According to PET-OMAD-S (machine-learned potential), a neutral Zr vacancy in ZrMoSi [Fmmm] (24-atom cell, from the pure elements) has a formation energy of 1.82 eV.